First-principles data

HSE06-D3(BJ)//r2SCAN+rVV10 with a CCSD(T) cluster correction gives the etch step (*O)2SiF2 + Cl2(g) → (*O)SiClF2 + *OCl (Cl2 breaking the Si-O back bond; once the site has reacted with 1 HF) on amorphous SiO2 with a surface OH density of 4.1 nm⁻² (cleavage of the 1.61 Å bond of the Si initially coordinated by F at 1.57 and 1.58 Å and O at 1.61 and 1.61 Å, cell area 1.45 nm²) (remark: r2SCAN+rVV10 missed its lab check on barriers; a lower path may exist; one patch of a glass that a learned potential made; one site of one small amorphous model; the surface is metastable, as it has a lower form) an activation barrier relative to the adsorbed reactants of 3.46 eV, a ΔETS vs. isolated reactants of 3.13 eV, a ΔE‡_rev of 2.09 eV and an overall reaction barrier, taken as the greatest climb from any state to one after it of 3.46 eV.